First-principles data

compound, space group, system, functional, remark, result
alpha-aluminium oxide, -, "calcium–vacancy defect pair (CaAl–VO), charge 0, spin 1/2, about C1 symmetry, nucleus: Al with 5 O at 1.83 to 1.96 Å, with the most spin", PBEsol on HSE06 geometries, "the sign means little, as η is near 1", quadrupole coupling eQVzz/h of ²⁷Al 3.00 MHz
Si4O5N2 on Si(001), -, "Si dangling bond (backed by three Si, a model of the Pb1 centre) with Al in place of the Si near the interface, 1.1 Å into the Si from interface 2", HISS, one site in one model; the same calculation in HSE06 missed its lab check, transition level above valence band of Si (+2/0) 0.57 eV
amorphous In-Ga-O with In:Ga = 2:1, -, "O atom (bonded to 4 In at 2.13 to 2.27 Å), pristine, quenched model 7", DFT-r2SCAN, such values missed their lab check; a learned potential made the glass, quadrupole coupling C_Q of ¹⁷O -1.57 MHz; field-gradient asymmetry η 0.83
Rh(111) (clean surface), -, "C atom (in C3NiO3; bonded to O and Ni, and to Rh of the surface; one of 2 alike) of the adsorbed product of the step Ni(CO)4 → Ni(CO)3* + CO*, θ = 1.01 nm⁻²", r²SCAN on r²SCAN+rVV10 geometries, the product may have lower forms, "Bader charge of C (ground state) 0.88 e; Bader charge of C (with the core hole, counting its charge) 0.17 e; adsorbate's gain of Bader electrons with the core hole (which overstates the charge transfer) 1.04"
amorphous oxide with a metal composition of In:Ga:Zn = 1:3:2, -, "O atom (bonded to 2 Ga and 2 Zn; 2.23 Å from the defect) at an O vacancy with one H 3.9 Å away (charge -1; as H on metal; the missing O was bonded to 1 Ga and 3 Zn; the metals nearest to the vacant site are Ga at 1.6 Å, Zn at 1.6 Å, Ga at 2.0 Å, Ga at 3.2 Å and Ga at 3.3 Å)", LAK on r²SCAN geometries, "such values missed their lab check; a learned potential made the glass; it may ionize in a larger cell; metals trap two of the electrons, and in HSE06 such forms are almost never as stable as charge +1", quadrupole coupling C_Q of ¹⁷O 3.48 MHz
amorphous Si3N4 with NH2 and NH surface densities of 4.3 and 4.3 nm⁻², -, "etch step (*N)3Si(NH2) + HF(g) → (*N)2SiF(NH2) + *NH (HF breaking the Si-N back bond), surface Si with pre-reaction bonds to N of 1.73, 1.73, 1.79 and 1.79 Å, of which the 1.79 Å one breaks, lateral cell area 1.16 nm²", transition-state theory on RPBE//r²SCAN+rVV10, "r2SCAN+rVV10 missed its lab check on barriers; a higher saddle may lie on the way; its edge-sharing tetrahedra may be unusually reactive; one patch of a glass that a learned potential made; one site of one small amorphous model; the surface is metastable, as it has a lower form", "log10 of the rate constant of crossing the barrier in s⁻¹ (from the adsorbed state, 25 °C) -6.2; log10 of the rate constant of crossing the barrier in s⁻¹ (from the adsorbed state, 250 °C) 1.6; log10 of the rate constant of crossing the barrier in s⁻¹ (from the adsorbed state, 600 °C) 5.7"
SiH2I on Si-terminated C54 TiSi2(111) with preadsorbed C6H6 (1.7 nm⁻²), -, lateral cell area: 1.82 nm², rev-vdW-DF2, -, net Bader charge on the adsorbate -0.41 e; work function change on adsorption 0.29 eV; highest harmonic wavenumber of the adsorbate 2056 cm-1
gaseous ScH(iPr)2, -, name: hydridodiisopropylscandium, ωB97X-D3(BJ), -, Hirshfeld charge on the Sc atom 0.44 e; Hirshfeld charge on the lone H on the central Sc -0.27 e; Hirshfeld charge on each isopropyl ligand -0.09 e
exchange equilibrium [MoO3(C6H4O2)]^2- + C6H6O2 <=> [MoO2(C6H4O2)2]^2- + H2O in aqueous medium, -, "ligand, in any protonation state: catecholate", PBE0-D3(BJ)/SMD//B3LYP-D4 with 12 explicit outer waters, "not checked against measurements, and ωB97M-V/SMD's mean absolute error on binding constants is 2.5 log units", log10 of the equilibrium constant at 25 °C 5.6
wurtzite gallium(III) nitride, P6_3mc, "calcium–iron defect pair (CaGa–FeGa), charge 0, spin 2, about Cs symmetry, nucleus: Ca with 4 N at 2.21 to 2.28 Å, part of the defect, 3.15 Å from the atom with the most spin", r²SCAN on HSE06 geometries, the isotropic part lacks core polarization, isotropic ⁴³Ca hyperfine coupling a -0.64 MHz; axial ⁴³Ca hyperfine coupling b (A∥ = a + 2b) 0.22 MHz
GeSe2 in the amorphous state, -, "one H2O molecule, guest at the saddle point, in the migration bottleneck of one glass model, centred 2.05 Å from the nearest atom before gas insertion, tightest contact H to Se 2.26 Å", r²SCAN+rVV10, a learned potential made the glass; a lower path may be missing, Bader charge of the molecule -0.06 e; longest bond length in the molecule 0.975 Å; largest displacement of an atom of the glass 0.97 Å; strain energy of the glass 0.46 eV
4H-silicon carbide, -, "nitrogen–nitrogen defect pair (N_i–N_i), 4H polytype, charge -2, on the C site with 4 Si at 1.88 to 1.90 Å, atom: N with 1 C at 1.44 Å and 2 Si at 1.67 to 1.75 Å, part of the defect", r²SCAN ΔSCF, such values missed their lab check, core-level N 1s binding-energy shift (relative to N on C's site at charge +1) -3.46 eV; initial-state part of the N 1s shift (relative to N on C's site at charge +1) -3.77 eV; final-state (screening) part of the N 1s shift (relative to N on C's site at charge +1) 0.31 eV
SiO2 on Si(001) (model 3), -, Si atom (bonded to 4 Si at 2.43 to 2.51 Å; 1.8 Å from the defect's centre; 3.4 Å into the Si from the interface) at a Si vacancy with added H (charge 0; spin moment 1 μB; 3.0 Å into the Si from the interface) in a stack, HSE06 ΔSCF, atoms' shifts narrowly missed their lab check; one small model of the interface; the mean of any spin-split line; atoms move off their sites; the frozen core made Si's shifts 12% too large in test molecules, core-level Si 2p binding-energy shift (relative to the same atom without the defect) 0.38 eV
gaseous FeI2(CO), -, name: carbonyldiiodoiron, binary-encounter-Bethe (BEB) theory on G0W0 levels//ωB97X-D3(BJ), not checked against measurements, "electron-impact ionization rate coefficient (Maxwellian electrons, kT = 2 eV) 8.9e-16 m³/s; electron-impact ionization rate coefficient (Maxwellian electrons, kT = 3 eV) 6.2e-15 m³/s; electron-impact ionization rate coefficient (Maxwellian electrons, kT = 5 eV) 3.4e-14 m³/s; electron-impact ionization rate coefficient (Maxwellian electrons, kT = 10 eV) 1.5e-13 m³/s"
reaction Co(iPr-dad)2* → Co(CH3CH(CH3)NCHCNCH(CH3)CH3)(iPr-dad)* + H* on Co/Si-terminated CoSi(100) precovered with 2.6 CH3 per nm², -, "1.56 nm² cell, iPr-dad: 1,4-diisopropyl-1,4-diazabutadiene", harmonic transition-state theory on r²SCAN+rVV10//rev-vdW-DF2, "the same calculation in rev-vdW-DF2 missed its lab check on clean surfaces' barriers; the energy of spin polarization is rev-vdW-DF2's; the program warned about an electronic state; the slab's lower magnetic state isn't used; may be too fast, as any rise to the separated fragments isn't counted", log10 of the forward rate constant in s⁻¹ (200 °C) 5.2; log10 of the forward rate constant in s⁻¹ (300 °C) 6.6; log10 of the forward rate constant in s⁻¹ (400 °C) 7.6
HfO2, Pca21, "Ta on Hf's site next to interstitial H, charge 0, C1 symmetry, local vibrational mode: the 2nd highest of 3", HSE06 at r²SCAN's lattice, -, harmonic wavenumber 1295 cm-1
Hf0.5Zr0.5O2 with the monoclinic P21/c structure and dual cation substitution by Al (6.25%) and Ta (6.25%), -, "in-plane lattice fixed to the polar phase's (001) plane at 0% biaxial strain, most stable orientation of this phase, one Hf14Zr14Al2Ta2O64 special quasirandom structure", HSE06 on r²SCAN+rVV10 geometries, not checked against measurements, highest filled level relative to the polar Pca21 film's (aligned at the anions) -0.04 eV; lowest empty level relative to the polar Pca21 film's (aligned at the anions) -0.22 eV
Ir(110)/m-HfO2(001) (P21/c)/Ir(110) capacitor under short-circuit boundary conditions, -, "film of 8 cation layers held to the polar phase's cell, 2-fold axis a along the polar phase's long axis, face-centred cubic Ir in-plane strained to the film, abrupt, single domain", PBEsol on r²SCAN+rVV10 geometries, not checked against measurements, energy relative to the same capacitor with a polar film -44 meV per formula unit; part of the energy relative to the polar capacitor that comes from the two interfaces and the field 0.09 J/m²
InGaZnO4 quenched into the amorphous state at 3 K ps⁻¹, -, "O atom (bonded to 1 In, 1 Ga and 2 Zn; to 1 In and 2 Zn without the defect; 3.61 Å from the defect) at interstitial H (charge +1; as a hydroxyl; nearest metals Ga at 2.3 Å, Ga at 2.6 Å, In at 2.8 Å, Zn at 2.9 Å and In at 3.0 Å)", HSE06 on r²SCAN geometries, such values missed their lab check; a learned potential made the glass; includes a lasting rearrangement of the glass, quadrupole coupling C_Q of ¹⁷O 2.30 MHz
the gas-phase abstraction MoCp2Cl2 + CH3 → MoCp2Cl + CH3Cl, -, -, transition-state theory with Eckart tunneling on ωB97M-V//ωB97X-D3(BJ), not checked against measurements, "log10 of the reaction probability per collision (100 °C, high-pressure limit) -11.4; log10 of the reaction probability per collision (200 °C, high-pressure limit) -9.9; log10 of the reaction probability per collision (300 °C, high-pressure limit) -9.0; log10 of the reaction probability per collision (400 °C, high-pressure limit) -8.3"
BH3 adsorbed on the Ru(10-15) surface precovered with 11.8 × 10^14 B atoms/cm², -, lateral cell area: 1.35 nm², rev-vdW-DF2, this method missed its lab check on clean surfaces, adsorption energy (negative if bound) -2.73 eV; change in adsorption energy from the clean surface (positive if weaker) 0.18 eV
lone W adatom at a square-microfaceted A step on Ir(111), -, -, transition-state theory on PBEsol with r²SCAN+rVV10's prefactor, the same calculation in r2SCAN+rVV10 missed its lab check on barriers, rate per path of hopping along the step's foot (25 °C) 2.2e-10 s⁻¹; rate per path of hopping along the step's foot (100 °C) 6.4e-06 s⁻¹; rate per path of hopping along the step's foot (250 °C) 0.78 s⁻¹; rate per path of hopping along the step's foot (400 °C) 520 s⁻¹
indium cluster (n = 4) on a bare NiAl(110) substrate, -, "lowest-energy 2D structure, lying flat", r²SCAN+rVV10, -, shortest In-In distance within the cluster 3.08 Å; shortest distance to a surface Ni atom 2.64 Å; net Bader charge on the cluster 0.68 e; net Hirshfeld spin moment on the cluster 0.0 μB; adhesion energy against the free cluster frozen in this shape (positive if bound) 7.35 eV
amorphous In-Zn-O with In:Zn = 1:3, -, "O atom (neighbours Zn at 1.99 Å (which has 3 O), Zn at 2.06 Å (4 O), In at 2.12 Å (5 O), In at 2.19 Å (6 O); 2.0 Å from the defect) at an O vacancy (charge 0; the missing O was bonded to 3 In and 1 Zn; nearest metals In at 1.8 Å, In at 2.0 Å, Zn at 2.5 Å, In at 2.7 Å and In at 3.5 Å), 1 eV broadening, energies calibrated against the measured ZnO peak", r²SCAN with a full core hole, such values missed their lab check; a learned potential made the glass; it may ionize in a larger cell, onset of the O K-edge absorption (where the cross-section reaches 0.25 Mb) 531.66 eV; centroid of the O K-edge absorption (over 528 to 548 eV) 538.48 eV; peak energy of the O K-edge absorption (1st of 3 peaks) 533.9 eV; peak energy of the O K-edge absorption (2nd of 3 peaks) 539.3 eV; peak energy of the O K-edge absorption (3rd of 3 peaks) 543.5 eV